First-principles data

monoclinic ScAs3Se4Te2 [Cm, #8], at the lattice parameters of ScSb3Se4Te2 by HSEsol+SOC -> calculated smallest valence-to-conduction band gap at the same k-point 0.764 eV
tetragonal ZnMgTe2 [I-42d, #122] by PBEsol -> calculated smallest valence-to-conduction band gap at the same k-point 1.771 eV
trigonal Al6As5Sb [P3m1, #156], at the lattice parameters of Ga6As5Sb by M06-2X -> calculated smallest valence-to-conduction band gap at the same k-point 3.555 eV
monoclinic Zn2CdMgBa2Se6 [C2/m, #12], ε_biax = -1.6% in the (010) plane by HSE06 -> calculated smallest valence-to-conduction band gap at the same k-point 2.766 eV
Sc2AlN3 [Pmmm] by r2SCAN -> calculated smallest valence-to-conduction band gap at the same k-point 0.802 eV
GeSb2Te4 [R3m], -2% biaxial strain in the (0001) plane by HSE12s -> calculated smallest valence-to-conduction band gap at the same k-point 0.369 eV
cubic CdSrCs2Cl6 [Fm-3m, #225] by HSE06 -> calculated smallest valence-to-conduction band gap at the same k-point 5.563 eV
hexagonal GaN, shear strain of +3% between the [0001] and [1-100] directions by SCAN -> calculated smallest valence-to-conduction band gap at the same k-point 2.314 eV [experimental value: unstrained GaN (hexagonal, P63mc): band gap = 3.44 eV (298 K)]
hexagonal BaLiP [P63/mmc, #194] by GW (G0W0@HSE06) -> calculated smallest valence-to-conduction band gap at the same k-point 2.003 eV
trigonal AlB2P3 [P3m1, #156] by DD-RSH-CAM -> calculated smallest valence-to-conduction band gap at the same k-point 2.332 eV
ZrSi2C3 [P3m1] by r2SCAN -> calculated smallest valence-to-conduction band gap at the same k-point 1.091 eV
orthorhombic BSeCl [Amm2, #38], uniaxial [010] strain of -1% by LDA -> calculated smallest valence-to-conduction band gap at the same k-point 1.624 eV